First-principles data

Formula	Space group	Case	Functional	Remark	Result
hydroxylated α-cristobalite SiO2(101) (single silanols, 4.9 OH/nm²)	-	band of the torsion of OH bonded to Si (one mode per cell) at the reacting site before the step O-MoCl4* + BEt3 → O-MoEtCl3* + BEt2Cl (earlier: MoCl5 binds at O-H and loses Cl as HCl), slab model with a cell area of 1.6 nm²	r2SCAN+rVV10	such values missed their lab check in r2SCAN+rVV10	wave number (harmonic) 524 cm⁻¹; harmonic frequency with H replaced by D 385 cm⁻¹
SiTi	Pnma	Ge diffusion via vacancies, Si-site substitution plus Si vacancy, b < c < a cell convention	optB86b-vdW on r2SCAN geometries	the same calculation in r2SCAN missed its lab check	diffusion activation energy at constant vacancy concentration 2.74 eV
amorphous In2O3	-	O atom (bonded to 3 In; 2.77 Å from the defect) at interstitial H (charge -1; as a hydroxyl; nearest metals In at 2.5 Å, In at 2.7 Å, In at 2.9 Å, In at 2.9 Å and In at 3.1 Å)	HSE06 on r2SCAN geometries	such values missed their lab check; a learned potential made the glass; the structure isn't a minimum in HSE06; it may ionize in a larger cell; metals trap two of the electrons, and in HSE06 such forms are almost never as stable as charge +1	C_Q (e²qQ/h) of ¹⁷O 5.53 MHz
H-terminated Si0.5Ge0.5(100)-(2×1) with one H per dimer atom	-	etch step (*Si)SiH3 + *Ge-H → *Si-*Ge + SiH4(g) (SiH4 leaving, with a neighbour's H; once the site has reacted with 2 H2), on the Si atom starting with three Si–H bonds (1.48, 1.49, 1.49 Å) and one Si–Si bond (2.35 Å), rupture of the 2.35 Å bond, 1.22 nm² per cell	HSE06-D3(BJ)//r2SCAN+rVV10	r2SCAN+rVV10 missed its lab check on barriers; a lower path may exist; may include the relief of strain in an etched pit; one random arrangement of the alloy	reverse barrier from the adsorbed products 0.28 eV
AbA/CaC/BcB/CaC/AbA/BcB stacking of 6-layer WSe2	-	stacking written from the bottom layer up, anion sites capitalized	r2SCAN+rVV10	not checked against measurements	V_2 − V_1 (mean electrostatic potential at each layer's atoms, layers numbered from the bottom) 55.5 mV; interlayer electron transfer from layer 1 up to layer 2 -1.52 ×10¹² cm⁻²; V_3 − V_2 (mean electrostatic potential at each layer's atoms, layers numbered from the bottom) 48.8 mV; interlayer electron transfer from layer 2 up to layer 3 -1.49 ×10¹² cm⁻²; V_4 − V_3 (mean electrostatic potential at each layer's atoms, layers numbered from the bottom) -48.6 mV; interlayer electron transfer from layer 3 up to layer 4 1.50 ×10¹² cm⁻²
alpha-GaN	-	Au at the Ga position (AuGa), charge q = 0, electron spin 1, symmetry ≈ Cs	hybrid DFT (HSE06)	the ground state is unsure	spin population summed over all Au atoms 0.63 electrons; spin population summed over all Ga atoms 0.03 electrons; spin population summed over all N atoms 1.35 electrons
bare Si(111), with adatoms and rest atoms (2×2)	-	surface Si atom (bonded to 3 Si, and to C of the adsorbate; 1.2 Å below the adsorbate-free surface's top heavy atom) beside reacted acetic acid (inserted into a surface Si-Si bond), coverage 0.65 per nm²	r2SCAN+rVV10	the real surface's full reconstruction is left out; other products may be lower	length of the shortest silicon–silicon bond 2.38 angstrom; largest bonded Si–Si distance 2.41 angstrom; length of the Si-C bond to the adsorbed species 2.00 angstrom
free-standing (-111) slab of monoclinic (P21/c) Hf0.5Zr0.5O2 with 6 cation layers	-	Hf and Zr in alternate planes, with 2 H2O taken up on each face, doped with 2 Gd for Hf and 1 O vacancy per 44 Å² cell, dopants in the outermost cation layer at the face with the higher vacuum level before doping	r2SCAN+rVV10	not checked against measurements	mean effective coordination number (ECoN) of Gd 6.0; average Gd bond length 2.290 angstrom; average Bader charge of Gd 2.11 e; d_min(Gd–Gd) 3.61 angstrom; smallest separation between gadolinium and a vacant oxygen site 3.76 angstrom; mean change in the vectors of bonds distant from the dopant sites 0.01 angstrom
the reaction MoCl4* + SiI3* → MoCl3* + SiClI3* on Si-terminated Mo5Si3(110)	-	-	RPBE//rev-vdW-DF2	a bond is so stretched that an adsorbate may be little more than its pieces; close to its periodic image, so may depend on the cell's size; the barrier may be far too high, as the path may not begin at the reactant's lowest pose; the path may not begin at the reactant's pose; only an estimate, as no saddle converged; further bonds break past the saddle	transition-state energy relative to the separately adsorbed reactants 1.78 eV
HfSiO4	I41/amd	Si on Hf's site next to Si on Hf's site, charge -1, spin 1/2, about C1 symmetry	hybrid DFT (HSE06)	this charge is never the stable one	spin population summed over all Hf atoms 0.00 electrons; spin population summed over all O atoms 0.37 electrons; spin population summed over all Si atoms 0.63 electrons
WSSe (Se-W-S upward) atop WSSe (S-W-Se upward), AbA AbA stacked	-	biaxial strain of +4%, stacking sequence read from the bottom up, capital letters denote anions	rev-vdW-DF2	not checked against measurements; sensitive to the choice of valence shells	relative energy with respect to AbA BcB stacking 76.42 meV per unit cell; interlayer separation measured between the facing planes of atoms 3.809 angstrom
HfO2/SiO2 gate stack on Si0.75Ge0.25(001) biaxially strained to Si	-	Si atom (bonded to 3 Si at 2.36 Å and 1 Ge at 2.44 Å; 3.8 Å from the defect's centre; 7.4 Å into the Si0.75Ge0.25 from the Si0.75Ge0.25/SiO2 interface at the channel's upper face) at a Si vacancy (charge -2; 7.3 Å into the Si0.75Ge0.25 from the Si0.75Ge0.25/SiO2 interface at the channel's upper face) in a stack	HSE06 ΔSCF	atoms' shifts narrowly missed their lab check; one small model of the interface; the alloy is an ordered stand-in; an unsure alignment; the frozen core made Si's shifts 12% too large in test molecules	Si 2p CLS vs. the same atom with the defect absent -0.82 eV
inward B diffusion step at the CoSi2(110) surface terminated by Co and Si	-	B areal density 1.2 nm⁻², from the energetically preferred site in the top 2.15 Å to that 2.15–4.3 Å below the surface	RPBE on rescaled rev-vdW-DF2 geometries	not checked against measurements; a host atom moved far off its site; a lower route may have been missed; the saddle leads to a state with a displaced host atom	ZPE-uncorrected overall barrier 1.53 eV
ordered AlSb0.5As0.5	P-4m2	Nb at the Al position (NbAl), chemically ordered alloy	hybrid DFT (HSE06)	-	emission bandwidth at 300 K for electron capture by a center of charge +1 0.21 eV
clean (1-102) face of α-phase Al2O3	-	etch step *OH + *OH → *O + H2O(g) (H2O forming from OH and a neighbouring OH; once the site has reacted with 2 HBr), lateral cell size: 1.22 nm²	rev-vdW-DF2//r2SCAN+rVV10	not checked against measurements; the initial surface may have a lower form	E_a 1.41 eV; reverse barrier from the adsorbed products 0.08 eV
In-Y co-doped wurtzite AlN with 16.7% In and 16.7% Y on the cation sites	-	zero external stress, single Al32In8Y8N48 SQS cell, lowest-lying free (unconstrained) switching path found, 48-f.u. cell	DFT (PBEsol)	not checked against measurements	polarisation switching barrier 66.3 meV per formula unit
zincblende AlAs	-	Al-on-As antisite defect (AlAs), spin magnetic moments of 2 and 3 μB in charge states +2 and +1, respectively	HISS	one charge is never the lowest (negative U)	ΔQ (+2/+1) 3.75 amu^½ Å; maximum displacement of any atom between the q = +2 and q = +1 geometries 0.59 angstrom
180° ferroelectric domain wall lying in the (11-20) plane of wurtzite Al0.667Mg0.167Zr0.167N	-	(11-20) armchair IDB, one 240-site random-alloy cell	HSE06 on r2SCAN+rVV10 geometries	not checked against measurements	domain wall formation energy (DWE) 225 mJ/m²; average Peierls-type barrier for one-step motion of a flat domain wall 151 mJ/m²
hexagonal La2O3	P-3m1	Sb at the La position (SbLa), charge -1, spin 1/2, about Cs symmetry, nucleus: O with 3 La at 2.28 to 2.33 Å, 3.02 Å from the atom with the most spin	PBEsol on HSE06 geometries	this charge is never the stable one	¹⁷O isotropic hyperfine coupling constant -13.2 MHz; anisotropic ¹⁷O hyperfine coupling constant b (A∥ = a + 2b) -2.59 MHz; spin-up minus spin-down electron count in the atom's Voronoi cell 0.027 electrons
polar o-phase (Pca21) ZrO2 (011) film with 8 layers of metal ions and vacuum on both sides	-	polar c axis, 3 O replaced with F (2 F per O) on each face of a 38 Å² surface cell	PBEsol on r2SCAN+rVV10 geometries	not checked against measurements; includes the effect of the field from its faces' net charge; the bare film is only metastable	E_sub per substitution of 2 F for one O on the pristine slab, using HF and producing H2O (negative when energetically favoured) -1.843 eV
amorphous Si-O-C network in which 9% of the atoms are C and none are H (model stoichiometry Si42C10O64)	-	reaction Si-O + CH3OH → Si-OCH3 + H-O of one molecule with one Si-O bond, one scissile bond of 1.67 Å selected for a low-lying transition state, with 4 O around the target Si and 2 Si around the leaving O, whose other bond is at 133° to it	rev-vdW-DF2 on r2SCAN+rVV10 geometries	barely checked against measurements; the glass is a bond-switching model; probably about 0.2 eV too low, to judge by coupled cluster on molecules	relative TS energy ΔE_TS (w.r.t. the gas-phase reactant and guest-free glass) -0.29 eV
adsorbed Ru monomer on compressively strained Au(111) (3%, biaxial)	-	-	RPBE	not checked against measurements	lowest hopping diffusion barrier 0.125 eV
non-crystalline In-Ga oxide of metal composition In:Ga = 2:1	-	O atom (bonded to 1 In and 2 Ga; to 2 In and 2 Ga without the defect; 3.68 Å from the defect) at an O vacancy holding two H (charge +2; as one H on metal and a hydroxyl; the missing O was bonded to 1 In and 2 Ga; nearest metals Ga at 1.8 Å, Ga at 2.0 Å, In at 2.6 Å, In at 3.3 Å and In at 3.3 Å)	HSE06 on r2SCAN geometries	such values missed their lab check; a learned potential made the glass; includes a lasting rearrangement of the glass	C_Q (e²qQ/h) of ¹⁷O -3.44 MHz
V_Ga near the interface of Si3N4 on polar Al0.25Ga0.75N surfaces	-	Al0.25Ga0.75N side of interface 1 (metal face (0001), against Si3N4), 5.8 Å deep, coordinated by 4 N	hybrid DFT (HSE06)	one site in one model; this method missed its lab check	Fermi contact coupling of 14N at the atom carrying the most spin, charge state -1 18.3 MHz
gaseous Mn(OH)(acac)	-	name: (acetylacetonato)(hydroxo)manganese	ωB97M-V//ωB97X-D3(BJ)	spin-contaminated	C 2p weight in the excess-electron MO of the relaxed anion 61 %; O 2p weight in the excess-electron MO of the relaxed anion 18 %; H 1s weight in the excess-electron MO of the relaxed anion 9 %; Mn 3d weight in the excess-electron MO of the relaxed anion 7 %; fraction of the relaxed anion's excess-electron orbital outside the occupied free-atom shells 5 %; √⟨r²⟩ of the excess-electron orbital at the anion's equilibrium structure 2.1 angstrom
reaction W((CH3)3CN)2(N(CH3)2)2* → W((CH3)3CN)2(CH3NCH2)(N(CH3)2)* + H* on Si-terminated tetragonal WSi2(112)	-	-	harmonic transition-state theory on rev-vdW-DF2	this method missed its lab check on barriers	log10 of the forward rate constant in s⁻¹ at 200 °C -3.4; log10 of the forward rate constant in s⁻¹ at 300 °C -0.5; log10 of the forward rate constant in s⁻¹ at 400 °C 1.6; log₁₀(k_−1/s⁻¹), reverse step, per site with θ = 1 for each reacting adsorbate, T = 300 °C -2.1; log10 of the reactive sticking coefficient at 300 °C 0.0
4H-SiC(0001), with one H on each top Si atom	-	surface Si atom (bonded to 3 C, and to F of the adsorbate; level with the adsorbate-free surface's top heavy atom; one of 2 alike) beside reacted ClF3 (split into ClF (with no bond to the surface) and 2 × F (on Si)), coverage 1.02 per nm²	r2SCAN+rVV10	other products may be lower	smallest bonded Si–C distance 1.86 angstrom; d_max(Si–C) 1.87 angstrom; length of the Si-F bond to the adsorbed species 1.60 angstrom
adsorbed Ag monomer on compressively strained W(110) (1.5%, biaxial)	-	-	r2SCAN+rVV10	-	shortest distance to an W atom at the most stable adsorption site 2.73 angstrom; elevation above the unadsorbed surface's outermost atom at the energetically lowest site 2.21 angstrom; Bader charge in the ground-state adsorption site -0.17 e; absolute Hirshfeld spin moment of the adatom at its most stable site 0.00 Bohr magnetons
formation of [Zr(C6H5O)(OH)3(H2O)2] and H2O from [Zr(OH)4(H2O)2] and C6H6O in aqueous solution	-	ligand, in any protonation state: phenolate	ωB97M-V/SMD//B3LYP-D4 with no outer waters	not checked against measurements, and ωB97M-V/SMD's mean absolute error on binding constants is 9.3 log units	log K value for the reaction at 25 °C 2.0; ΔG°_rxn(25 °C) -11.1 kJ/mol
clean (110)-oriented GaAs surface	-	N atom (in H3N2; bonded to 2 H and N, and to Ga of the surface) of the adsorbed product of the step N2H4 → NHNH2* + H* (N2H4 dissociates at a bond to H), surface coverage 0.74 nm⁻²	r2SCAN+rVV10	the product may have lower forms	smallest bonded N–H distance 1.02 angstrom; d_max(N–H) 1.03 angstrom; length of the N–N bond 1.47 angstrom; N(adsorbate)-Ga(surface) bond distance 2.20 angstrom; z − z(top heavy atom of the adsorbate-free surface) 1.1 angstrom
reaction SiH2I2* → SiH2I* + I* on Si-terminated PtSi(011) (axes b < a < c) precovered with 4.4 PF3 per nm²	-	periodic surface cell of 1.58 square nanometres	RPBE//rev-vdW-DF2	the layer has a lower arrangement that the search missed; the surface itself rearranges; the layer rearranges into a higher form than its reference, and a lower one may exist; the search may have missed a lower arrangement of the layer; it binds differently on the clean surface	transition-state destabilization relative to the clean surface, both energies referenced to the gas (positive = less stable) 1.61 eV
amorphous InGaZnO4 (cooled at 270 K/ps)	-	Zn atom (bonded to 6 O; 3.66 Å from the defect) at two interstitial H from a split H2 (charge 0; as one H on metal and a hydroxyl; the metals nearest to either H are Zn at 1.7 Å, In at 2.1 Å, Zn at 2.5 Å, Zn at 2.5 Å and In at 2.7 Å)	HSE06 on r2SCAN geometries	such values missed their lab check; a learned potential made the glass	⁶⁷Zn quadrupole coupling constant (C_Q) 12.0 MHz